one Pd atom on free-standing monolayer 1H-MoS2 with one S vacancy in the upper face, at 4% biaxial tension, where it lands from below by r2SCAN+rVV10 -> Bader charge on the Pd atom 0.23 e, Hirshfeld atomic spin moment, Pd 0.00 Bohr magnetons, net spin magnetization 0 Bohr magnetons, shortest Pd–S distance d_min 2.32 Å, shortest Pd–Mo distance d_min 2.68 Å